Computed values

Crystal  Space group  System  Theory  Remark  Enthalpy of formation [eV atom⁻¹]  experimental value
cubic MgFeIr2  Fm-3m  -  SevenNet-0 (machine-learned potential)  -  -0.17  -
mullite-type Bi2Al4O9  -  -  SOGGA  doubtful: it includes the strain energy of another functional's geometry  -2.46  -
Al5P2AsSb2  R3m  -  MACE-MPA-0 (machine-learned potential)  -  -0.35  -
monoclinic Pt2SSe2Te  P21  -  r2SCAN+rVV10  -  -0.31  -
tetragonal Sc4TiSb5  I4/mmm  -  HSE  doubtful: it includes the strain energy of another functional's geometry  -0.97  -
CoNi3  Imm2  -  PET-OMat-S (machine-learned potential)  -  0.02  -
monoclinic SnGe3C4  Cm  -  PET-OMat-S (machine-learned potential)  -  0.61  -
orthorhombic Hf3Ti5Zn2  Amm2  -  PET-MAD-S 1.6 (machine-learned potential)  -  -0.06  -
orthorhombic La2AlSi  Amm2  -  r2SCAN+SOC  -  -0.66  -
rhombohedral NbSeTe  R3m  isolated sheet, 1L nanosheet  r2SCAN+D3(BJ)  -  -0.64  -
monoclinic SnIrPtO6  Cm  -  r2SCAN+D3(BJ)  -  -0.97  -
monoclinic MgGa5  C2/m  -  r²SCAN  doubtful: it includes the strain energy of another functional's geometry  0.02  -
tetragonal La2ScAg  P4mm  -  GGA-PBEsol  -  -0.10  -
tetragonal Sc8CoAu5Cu2  I4/mmm  -  N12  doubtful: it includes the strain energy of another functional's geometry  -0.49  -
orthorhombic Ni3Sn2Sb  Cmcm  -  BEEF-vdW  doubtful: it includes the strain energy of another functional's geometry  -0.23  -
cubic TiV3N4  Pm-3m  -  GGA-PBEsol  -  -1.38  -
trigonal Au7In6Sb2  P-3m1  -  r²SCAN  -  -0.15  -
tetragonal YHfSb  P4/nmm  -  r2SCAN+rVV10  doubtful: it includes the strain energy of another functional's geometry  -0.87  -
monoclinic Sr6Te4SSe  C2/m  -  MACE-MPA-0 (machine-learned potential)  -  -1.86  -
tetragonal Zr2Ni2GeSb  I-42d  -  SevenNet-l3i5 (machine-learned potential)  -  -0.73  -
tetragonal Cd6NiPtAu4  I4/mmm  -  optB88-vdW  -  -0.17  -
rhombohedral Al4ZrTi2O12  R-3  -  r²SCAN  -  -3.39  -
bixbyite In2O3  Ia-3  -  GGA-PBEsol  -  -1.65  formation enthalpy -925.79 kJ/mol (cubic, 298.15 K)
tetragonal Ti2CrCN2  I4mm  -  r²SCAN  not the ground state  -1.29  -
orthorhombic Pd2Cu7Al3  Imm2  -  r²SCAN  doubtful: it includes the strain energy of another functional's geometry  -0.34  -
tetragonal Ti2FePdSb2  I-42d  -  HSE  -  -0.51  -
tetragonal Mn2NiAl3  P4/mmm  -  DFT-LDA  doubtful: it includes the strain energy of another functional's geometry  -0.33  -
monoclinic Hf3ZrPt4Ga2Bi2  C2  -  r²SCAN  -  -0.94  -
Sn4Ge4SeSTe6  P-1  -  r²SCAN  -  -0.14  -
BaPdGe2  R-3m  -  HSE  doubtful: it includes the strain energy of another functional's geometry  -0.71  -
Ta2W3Mo2  C2/m  -  HSE  -  -0.11  -
cubic MgAuIn  F-43m  -  MACE-MPA-0 (machine-learned potential)  -  -0.40  -